Simulation summary

* the gas-phase oxidative addition Ir(acac)(cod) + N2H4 → Ir(acac)(NH2)2(cod), acac: acetylacetonate, cod: 1,5-cyclooctadiene: ωB97M-V//ωB97X-D3(BJ) (remark: this method missed its lab check on transition metals' reaction enthalpies) ΔH_r(T = 298 K) -37.2 kJ/mol, Gibbs free energy of reaction at 100 °C and 1 bar 28.4 kJ/mol, Gibbs free energy of reaction at 200 °C and 1 bar 45.5 kJ/mol, Gibbs free energy of reaction at 300 °C and 1 bar 62.3 kJ/mol, Gibbs free energy of reaction at 400 °C and 1 bar 78.7 kJ/mol
* amorphous HfO2 with 6.7 OH per nm², then modified (added HCl: 0.8 per nm²), recoil ejection of Cl from the surface, PKA: Cl with 1 Cl–Hf bond to the surface, depth from topmost atom: 1.27 Å, E_PKA = 6.928 eV, direction: outward normal, cell: 1.19 nm², temperature: 0 K, one trajectory: r2SCAN molecular dynamics (remark: a learned potential made the glass) spin moment inside the atomic spheres of the chlorine at 67.2 fs 0.00 μB
* amorphous InGaZnO4 (cooled at 3 K/ps), Zn atom (neighbours O at 2.05, 2.07, 2.15, 2.20 and 2.46 Å; nearest metal Ga at 2.77 Å; 3.36 Å from the defect) at an O vacancy holding one H (charge 0; as H on metal; the missing O was bonded to 2 In and 1 Ga; nearest metals Ga at 1.7 Å, In at 2.0 Å, In at 2.4 Å, Ga at 3.3 Å and Zn at 3.4 Å): HSE06 on r2SCAN geometries (remark: a learned potential made the glass; it may ionize in a larger cell; this form is never the stable one in HSE06) s-channel spin population in the atom's projector augmented-wave sphere 0.038 electrons, atomic p spin population (PAW sphere) 0.029 electrons, d-projected spin population within the atomic PAW sphere 0.015 electrons
* vitreous Si4O5N2, reaction Si-O + HBr → Si-Br + H-O of one molecule with one Si-O bond, at the transition state for one 1.62 Å bond selected for low TS energy, attacked Si coordinated to 2 O and 2 N, leaving O to 2 Si at 132° to that bond: r2SCAN+rVV10 (remark: a learned potential made the glass; the attacked bond doesn't fully break) Bader atomic charge Q of the attacked silicon centre 3.10 e, net atomic charge of the leaving O from Bader analysis -1.56 e, Bader charge of the bromine from the molecule -0.65 e, atoms-in-molecules (AIM) net charge of the transferred hydrogen 0.64 e
* CH3CH2OH on the (0001) surface of ruthenium precovered with 2.9 CH2CHCH2 species per nm², in-plane cell area 1.02 nm²: rev-vdW-DF2 (remark: this method missed its lab check on clean surfaces) chemisorption or physisorption energy (negative if bound) -0.61 eV
* perovskite BaTiO3 with 6 Ca for Ba and 6 Zr for Ti in 8 formula units, one quasi-random cell, stress-free: LDA (remark: not checked against measurements; the perovskite cell's tilts and polarity may come from its cation order) E − 0.25 E(perovskite BaTiO3) − 0.75 E(perovskite CaZrO3) 147.1 meV per formula unit
* ZnSe (space group F-43m) doped with Cu to 1.4×10²¹ cm⁻³ (6.25% substitution of Zn), neutral dopants in a periodic supercell, undoped r2SCAN lattice parameters, without SOC: LAK on r2SCAN geometries (remark: not checked against measurements; its carriers are neither clearly free nor bound; the valence band edge is ill-defined) calculated mean energy of the minority-spin Cu d level in the gap (above the valence band edge) 0.070 eV, calculated bottom of the minority-spin Cu d level in the gap (above the valence band edge) -0.12 eV, calculated top of the minority-spin Cu d level in the gap (above the valence band edge) 0.340 eV, filling of the minority-spin Cu d level in the gap 75 %, share on Cu of the minority-spin Cu d level in the gap 52 %
* thermal ALD of NiAl on Al-terminated NiAl(100) from Ni(iPr-dad)2, then Al(CH3)3, doses: 10 Pa for 2 s then 100 Pa for 10 s, with 5 s purges, iPr-dad: 1,4-diisopropyl-1,4-diazabutadiene: a mean-field microkinetic model on r2SCAN+rVV10//rev-vdW-DF2 (worse than guessing on published processes) (remark: this model missed its lab check; the model has no sink for the precursor's carbon, so any that stays limits growth; no growth of NiAl, with solid C favoured; that may be false, as this functional puts deposition too far uphill; not yet steady) net Al growth per cycle at 200 °C 0.012 atoms/nm², net Ni growth per cycle at 200 °C 0.00 atoms/nm²
* Ga-Zn-O in the amorphous phase (Ga:Zn at. ratio 1:5), Zn atom (bonded to 4 O; 3.92 Å from the defect) at an O vacancy (charge +2; the missing O was bonded to 4 Zn; nearest metals Zn at 1.9 Å, Zn at 2.0 Å, Zn at 2.3 Å, Zn at 2.4 Å and Ga at 2.9 Å): r2SCAN (remark: not checked against measurements; a learned potential made the glass; without the cell's charged background, about 0.2 eV higher per unit of positive charge; with the core hole its sign may differ) initial-state Zn 1s core-level binding energy shift relative to the Zn average in the defect-free film -0.05 eV, Zn 1s binding energy shift in the initial-state approximation, relative to the same atom without the defect 0.03 eV
* α-beryllium monoxide, defect pair of an interstitial H atom and a vacancy on the O sublattice, charge +1, atom: Be with 3 O at 1.58 Å, 1.9 Å from the defect: PBEsol ΔSCF on r2SCAN geometries (remark: such values missed their lab check, which had only other elements; the H fills the vacancy) Be 1s core-level shift (CLS) referenced to the ideal bulk crystal 1.07 eV
* Co [Fm-3m], free-standing 1.84 nm thick (110) film, 15 atomic layers: RPBE on rescaled PBEsol geometries (remark: this method missed its lab check on elements' work functions) workfunction ϕ 4.19 eV
* Ga-Zn-O in the amorphous phase (Ga:Zn at. ratio 1:2), O atom (bonded to 1 Ga and 2 Zn; 2.67 Å from the defect) at an O vacancy (charge +2; the missing O was bonded to 1 Ga and 3 Zn; nearest metals Ga at 2.1 Å, Zn at 2.3 Å, Zn at 2.4 Å, Zn at 2.5 Å and Zn at 3.2 Å): HSE06 on r2SCAN geometries (remark: such values missed their lab check; a learned potential made the glass) oxygen-17 quadrupolar coupling C_Q 3.17 MHz
* reaction SiH2I2* → SiHI2* + H* on Si-terminated IrSi(011) (axes b < a < c) precovered with 2.5 CH2CHCH2 per nm², in-plane cell area 1.57 nm²: harmonic transition-state theory on rev-vdW-DF2 (remark: this method missed its lab check on clean surfaces' barriers) log10 γ (reaction probability per gas-phase collision with the surface, no blocking by the layer, 300 °C) -3.3
* gallium monoarsenide [F-43m], substitutional N on the As site at the As core of the undissociated 60° dislocation, Burgers vector 1/2⟨110⟩, line along ⟨110⟩, glide plane (111), core structure: glide set, with a 5/7 ring and a single period, one defect per 16.0 Å of line: dielectric-dependent r2SCAN hybrid on r2SCAN geometries (remark: the same calculation in r2SCAN missed its lab check in Si) E_b to the dislocation (q = 0, E_b > 0 attractive) 1.16 eV
* TiN(100) (clean surface), C atom (in C12H29N3Ta; bonded to 3 H and C; one of 7 alike) of the adsorbed product of the step Ta(NtBu)(NEt2)3 → Ta(NtBu)(NEt2)2* + NEt2*, coverage = 0.86/nm2: r2SCAN on r2SCAN+rVV10 geometries (remark: the product may have lower forms; the hole is probably overscreened in this small cell) Bader charge of C with the core hole (hole charge included) -1.10 e, increase in the adsorbate's Bader electron population with the core hole (an overestimate of the charge transfer) 0.59
* platinum [Fm-3m], freestanding (111) thin film (t = 1.13 nm), 5 atomic layers thick, top surface covered by an ordered nitrogen overlayer at 7.5 atoms nm⁻²: r2SCAN on rescaled PBEsol geometries (remark: this method missed its lab check on elements' work functions) work function Φ averaged over both faces 6.05 eV
* BAs (F-43m) with Te on 6.25% of the As sites (2.3×10²¹ cm⁻³), periodic array of neutral dopants, at the undoped r2SCAN lattice, no spin-orbit coupling: HSE06 on r2SCAN geometries (remark: not checked against measurements) VBM shift upon doping, with host-core alignment -0.098 eV, fraction of spectral weight preserved at the valence band edge 99 %, Te contribution to the valence band maximum 4.4 %, shift of the conduction band minimum on doping, referenced to the host atomic cores -0.211 eV, retained spectral weight at the conduction band minimum (CBM) 99 %, Te character of the CBM 9.5 %
* one Ca atom on free-standing monolayer 1H-MoS2 with a 21.8° tilt boundary of pentagons and heptagons, with Mo-Mo bonds: RPBE on r2SCAN+rVV10 geometries (remark: the same calculation in r2SCAN+rVV10 missed its lab check; the saddle is unconfirmed) transition-state energy for penetration relative to the free atom 1.83 eV, ΔE_TS for passing through the sheet (ref. adatom on pristine sheet) 2.58 eV
* pristine Rh(111), F atom (bonded to S; one of 2 alike) of intact adsorbed SF4, coverage = 1.01/nm2: PBEsol ΔSCF on r2SCAN+rVV10 geometries (remark: not checked against measurements) E_B(F 1s) plus adsorbate-free surface work function, minus E_B of F bonded to S in gaseous SF4 (F–S 1.56 Å) -4.94 eV
* hydroxylated α-Al2O3(0001), with 15.3 bridging OH per nm², band of the bend of OH bonded to two Al (the 2nd highest in wavenumber of 3 such; 2 modes per cell) at the reacting site before the step O-H* + SiPh(OMe)3 → O-SiPh(OMe)2* + MeOH, 1.4 nm² cell: r2SCAN+rVV10 (remark: not checked against measurements; less sure, as it couples to atoms that were held) infrared band strength per cell for out-of-plane polarisation 4.6 km/mol
* amorphous mixed oxide of indium, gallium and zinc in the atomic proportions 1:1:2, In atom (bonded to 6 O; 2.94 Å from the defect) at interstitial H (charge -1; as a hydroxyl; nearest metals Zn at 2.4 Å, Zn at 2.4 Å, Zn at 2.5 Å, Zn at 2.8 Å and In at 2.9 Å): r2SCAN (remark: not checked against measurements; a learned potential made the glass; it may ionize in a larger cell; metals trap two of the electrons, and in HSE06 such forms are almost never as stable as charge +1; includes a lasting rearrangement of the glass; without the cell's charged background, about 0.2 eV higher per unit of positive charge; with the core hole its sign may differ) initial-state In 1s core-level binding energy shift relative to the In average in the defect-free film -0.10 eV, In 1s binding energy shift in the initial-state approximation, relative to the same atom without the defect -0.12 eV
* *CH3CH(CH3)O → *CH3CHCH3 + *O on the Si/Ti-terminated Ti5Si3(0001) facet: harmonic transition-state theory on rev-vdW-DF2 (remark: this method missed its lab check on barriers; the program warned about an electronic state) lg(k_fwd/s⁻¹) at 200 °C 7.4, lg(k_fwd/s⁻¹) at 300 °C 8.6, lg(k_fwd/s⁻¹) at 400 °C 9.4
* the gas-phase dissociative electron attachment e⁻ + As(NH2)(NHtBu)2 → As(NHtBu)2⁻ + NH2: ωB97M-V//ωB97X-D3(BJ) (remark: not checked against measurements) reaction threshold energy from thermochemistry at 0 K 2.09 eV
* titanium aluminum nitride TiAlN2 [I41/amd], interstitial I atom, another low-energy site, I kicks out an N and takes its site, I next to 3 Al, 3 Ti and 11 N, host N displaced off lattice sites, 0.10 Å from the nearest ideal N site: r2SCAN nearest I–Al separation 2.39 Å, nearest I–Ti separation 2.41 Å, nearest I–N separation 2.77 Å